Computed values

At the r2SCAN + transition-state theory level, H_i defect in amorphous In-Ga-Zn oxide, cation ratio In:Ga:Zn = 1:4:1 (174-atom sample no. 6) (remark: a learned potential made the glass; the activation energy is too high, to judge by measurements) shows a log D (base 10, D in cm²/s) for the +1 charge state at 100 °C of -18.9, a log D (base 10, D in cm²/s) for the +1 charge state at 200 °C of -15.1, a log D (base 10, D in cm²/s) for the +1 charge state at 300 °C of -12.6 and a log D (base 10, D in cm²/s) for the +1 charge state at 400 °C of -11.0.

At the HSE06 level, the H-Al pair (H(i)–Al(Ti)) in rutile (TiO2) (charge +1, spin 1/2, about C1 symmetry, nucleus: O with 2 Ti at 1.86 to 2.06 Å and 1 Al at 1.90 Å, 2.66 Å from the atom with the most spin) shows an isotropic part of the ¹⁷O hyperfine tensor of -6.64 MHz, an A_dip(¹⁷O) (A∥ = A_iso + 2A_dip) of -5.19 MHz, an oxygen-17 quadrupole coupling constant (QCC) of -2.05 MHz, an electric field gradient asymmetry parameter of 0.81, a ∫(ρ↑ − ρ↓) dV over the atom's Voronoi cell of 0.029 electrons and a s-projected spin magnetization within the atom's PAW sphere of 0.001 electrons.

At the rev-vdW-DF2 level, Nb4/MoS2 monolayer, freestanding, with 1 in 16 top S atoms vacant (lowest form found, unreacted with the surface) (remark: the same calculation in r2SCAN+rVV10 missed its lab check; rests on an intact structure that is metastable against reacting with the surface; the flat form isn't level) shows an E/atom above the bulk metal of 1.86 eV.

At the PBEsol ΔSCF on r2SCAN+rVV10 geometries level, a Cl atom (bonded to 3 Rh of the surface) of reacted NbCl5 (split into Cl4Nb (on Rh) and Cl (on Rh)) on clean Rh(111) surface (coverage 1.01 per nm²) (remark: not checked against measurements; other products may be lower) shows a ΔEB(Cl 2p3/2) + Φ(adsorbate-free surface), relative to the average over 5 Cl bonded to Nb in gaseous NbCl5 of -1.82 eV.

At the HSE06 ΔSCF on r2SCAN+rVV10 geometries level, a Cl atom (in Cl3Si; bonded to Si, and to Hf of the surface) of reacted SiCl4 (split into Cl3Si (on Hf and O) and Cl (on Hf)) on bare monoclinic HfO2(001) (coverage 0.95 per nm²) (remark: its lab check passed, but had no case like this; the surface is metastable, as it has a lower form; includes a rearrangement of the slab; other products may be lower) shows a Cl 2p3/2 BE (vs. E_vac of the adsorbate-free surface, one-point calibration to experiment) of 205.99 eV.

According to HSE06 ΔSCF on r2SCAN+rVV10 geometries, a Br atom (bonded to Br) of intact adsorbed Br2 on clean (0001) face of Al2O3 in the alpha phase (coverage 0.73 per nm²) (remark: not checked against measurements; less sure, as electrons probably drifted into a level that the hole pulls down; a charge-transfer final state, so the main line may lie higher) has a Br 3d5/2 core-level shift (CLS) from Br bonded to Br in the free Br2 molecule of -2.44 eV.

According to CCSD(T)//ωB97X-D3(BJ), the gas-phase ligand exchange AlHF2 + AlH3 → AlH2F + AlH2F (remark: not checked against measurements) has a reaction enthalpy ΔHr (298 K) of -2.3 kJ mol⁻¹.

At the DD-r2SCAN + one-dimensional multiphonon theory with HSE06 coupling level, the vacancy-O pair (V(N)–O(N)) in beta-Si3N4 (on the N site with 3 Si neighbours at a mean 1.73 Å and the N site with 3 Si neighbours at a mean 1.74 Å, net spin 1 μB at charge -1 and 0 μB at charge -2) (remark: from an extrapolated curve; depends on where the coupling is taken; such values missed their lab check badly, and real capture can be far faster) shows an electron capture cross-section σn at 300 K via direct multiphonon emission, defect charge q = -1 before capture of 7.4e-22 cm².

According to r2SCAN-D4/SMD//B3LYP-D4, the aqueous cleavage of the Si-N bond of Si(NH2)(OH)2-NHSiH3 (a cluster model of silicon nitride) by H2PO4⁻ (3 further explicit waters, etchant at 1 mol/L, associative path) (remark: this method missed its lab check; probably overstates the barrier, as another protonated group would leave first; ωB97M-V's Si-N barriers are far below those from measured etch rates) has a Gibbs energy of activation at 25 °C taken as the largest increase from the reactants or any preceding minimum of 32.7 kJ mol⁻¹ and a log10(k_Eyring/s⁻¹) per bond at 25 °C with 1 mol/L etchant of 7.1.

According to HSE06-D3(BJ)//r2SCAN+rVV10, the etch step (*Ge)GeBr3 + HCl(g) → *GeH + GeBr3Cl(g) (HCl breaking the last Ge-Ge back bond; once the site has reacted with 2 Br2) on Ge(100)-(2×1), with one Br on each dimer atom (1.28 nm² cell) (remark: not checked against measurements; includes the strain of a crowded layer) has an E_ads of the reactant (negative if bound) of -0.21 eV.

At the rev-vdW-DF2 level, CH2CNCCH2 adsorbed on the Co/Si-terminated CoSi2(110) surface shows a smallest bond length between C of the adsorbate and Co of the surface of 2.05 Å, a smallest bond length between C of the adsorbate and Si of the surface of 1.90 Å, a smallest bond length between N of the adsorbate and Si of the surface of 1.84 Å, a C-H bond length of the adsorbed species of 1.09 Å, a largest C-C bond length inside the adsorbate of 1.41 Å and a longest C–N bond in the adsorbed species of 1.45 Å.

At the LDA + Kubo-Greenwood on PBEsol geometries level, randomly distributed N interstitials in IrAl (#221) (11.8 per 100 lattice sites, begun on the site that a DFT search chose, atoms at rest, averaged over directions) (remark: not checked against measurements; spin-orbit coupling, which is left out, would probably raise it; the interstitials may not be on their most stable site; another site could change it twofold or more; many interstitials left their starting site; not fully relaxed) shows an electrical resistivity in the T → 0 limit of 184 uOhm cm and a ratio of residual resistivity ρ0 to defect content of 16 μΩ cm per % of sites.

According to r2SCAN+rVV10, wurtzite ZnS with Mg on 50% of the cation sites (stress-free, one quasi-random Zn24Mg24S48 cell, single domain) (remark: not checked against measurements) has a piezoelectric coefficient e33 of 0.45 C m⁻², a piezoelectric coefficient e31 of -0.23 C m⁻², a piezoelectric coefficient e15 of -0.18 C m⁻² and an effective e31 of a clamped film of -0.41 C m⁻².

According to DD-RSH-CAM, Ru substituting for Ge (Ru(Ge)) in ordered GeSe0.75S0.25 (#2) (an ordered alloy, on the 2i site with 1 S + 2 Se neighbours at a mean 2.53 Å) has a maximum stable charge state of 0.00 e.

According to r2SCAN, N on O's site next to Si on Ga's site in InGaZnO4 (P2/m) (with its cations ordered, on the O site with 2 Ga + 2 Zn neighbours at a mean 2.03 Å, net spin 1 μB at charge +3 and 0 μB at charge +2) (remark: the pair isn't bound at some charges; one charge would lose its carrier to a band; from an extrapolated curve; such values missed their lab check) has a lattice relaxation energy in charge state +3, starting from the relaxed structure of charge state +2 of 1.09 eV and a SHR in charge state +3, from the geometry of charge state +2 of 33.

At the transition-state theory with Eckart tunneling on CCSD(T)//ωB97X-D3(BJ) level, the gas-phase formation of GaH(CH3)2 and GeH3CH3 from Ga(CH3)3 and GeH4 via ligand exchange (remark: not checked against measurements; its basis overbinds saddles with such heavy atoms, so the barrier is probably too low) shows a log10 of the high-pressure-limit rate constant (cm³ molecule⁻¹ s⁻¹) at 100 °C of -33.0, a log10 of the high-pressure-limit rate constant (cm³ molecule⁻¹ s⁻¹) at 200 °C of -28.9, a log10 of the high-pressure-limit rate constant (cm³ molecule⁻¹ s⁻¹) at 300 °C of -26.2 and a log10 of the high-pressure-limit rate constant (cm³ molecule⁻¹ s⁻¹) at 400 °C of -24.2.

According to r2SCAN, a Zn atom (bonded to 4 O; 3.33 Å from the defect) at an O vacancy (charge 0; the missing O was bonded to 1 Ga and 2 Zn; nearest metals Ga at 1.5 Å, Zn at 1.5 Å, Zn at 1.9 Å, Ga at 3.0 Å and Zn at 3.3 Å) in amorphous gallium zinc oxide with an atomic Ga:Zn ratio of 1:2 (remark: such values missed their lab check; a learned potential made the glass) has a ⁶⁷Zn C_Q of 14.1 MHz and a quadrupolar asymmetry parameter ηQ of 0.23.

At the r2SCAN+rVV10 level, a C atom (bonded to 2 F and 2 C; one of 4 alike) of intact adsorbed octafluorocyclobutane on bare, unpassivated (10-10) AlN (coverage 1.08 per nm²) shows a d_C-F of 1.33 Å, a min. C-C bond distance of 1.57 Å, a d_max(C–C) of 1.58 Å and a height z (z = 0 at the top heavy atom of the adsorbate-free surface) of 3.2 Å.

At the r2SCAN+rVV10 level, the reaction In-O-H* + TiCl4 → In-O-TiCl3* + HCl (next cycle's ligand exchange; following O-H* + InMe3 → O-InMe2* + CH4 and then O-InMe2* + H2O → O-InMe(OH)* + CH4 and then O-InMe(OH)* + H2O → O-In(OH)2* + CH4; the grafted In is bonded to one O and one OH of the surface) on hydroxylated α-cristobalite SiO2(101) (single silanols, 4.9 OH/nm²) (1.63 nm² cell) (remark: this method missed its lab check on barriers; a lower path may exist; other bonds change too; the starting surface has a lower form) shows an activation energy Ea measured from the adsorbed state of 1.08 eV, a transition-state energy relative to the separated reactants of -0.49 eV and an activation barrier for the reverse reaction, starting from the adsorbed products of 0.30 eV.

At the binary-encounter-Bethe (BEB) theory on G0W0 levels//ωB97X-D3(BJ) level, gaseous MnCp(CO)2(CNMe) (name: dicarbonyl(cyclopentadienyl)(methyl isocyanide)manganese) (remark: not checked against measurements) shows a total electron-impact ionization cross section at 50 eV of 27.3 Å², a total electron-impact ionization cross section at 70 eV of 29.5 Å², a total electron-impact ionization cross section at 100 eV of 29.4 Å², a total electron-impact ionization cross section at 200 eV of 24.3 Å², a total electron-impact ionization cross section at 500 eV of 14.8 Å² and a total electron-impact ionization cross section at 1000 eV of 9.11 Å².

According to r2SCAN, interstitial Co at the 90° Shockley partial in Si (Fd-3m) (Burgers vector 1/6⟨112⟩, line along ⟨110⟩, glide plane (111), core structure: glide set, with the single-period reconstruction, one defect per 15.4 Å of line) (remark: this method missed its lab check; the clean core has a lower form, which was corrected for) has a dislocation binding energy for a Fermi level 0.08 eV above the valence band maximum, positive if attractive of 0.49 eV and a dislocation binding energy for a Fermi level 0.59 eV above the valence band maximum, positive if attractive of 0.96 eV.

According to RPBE//rev-vdW-DF2, the reaction Ti(HN(CH3)2)(N(CH3)2)(NH2)(Cp)* → Ti(N(CH3)2)(NH2)(Cp)* + HN(CH3)2* on N/Ti-terminated TiN(100) has a reaction barrier measured from the adsorbed reactant of 0.23 eV.

At the r2SCAN level, an O atom (bonded to 2 In and 1 Ga; to 3 In and 1 Ga without the defect; 3.36 Å from the defect) at interstitial H (charge +1; as a hydroxyl; nearest metals In at 2.7 Å, In at 2.7 Å, In at 2.8 Å, In at 2.9 Å and In at 3.0 Å) in amorphous indium gallium oxide with an atomic In:Ga ratio of 3:1 (remark: not checked against measurements; a learned potential made the glass; includes a lasting rearrangement of the glass; without the cell's charged background, about 0.2 eV higher per unit of positive charge; with the core hole its sign may differ) shows an initial-state oxygen 1s core-electron binding energy minus its mean value in the film without defects of -0.72 eV and a defect-induced initial-state shift in the O 1s binding energy of the same atom of -0.31 eV.

At the r2SCAN level, GaAlAs2 (space group P-4m2) with 12.5% of the Al atoms replaced by C (1.4×10²¹ cm⁻³) (ordered alloy, periodic array of neutral dopants, at the undoped r2SCAN lattice) (remark: not checked against measurements) shows a mean stress-free linear lattice strain of -0.873 %, a c-axis lattice strain upon cell relaxation of -0.835 %, a lattice strain perpendicular to the c axis upon cell relaxation of -0.892 %, a linear lattice dilation per unit dopant density of -6.38 Å3 and a calculated Eg(strained) − Eg(unstrained) for the dopant-induced lattice strain alone of 0.083 eV.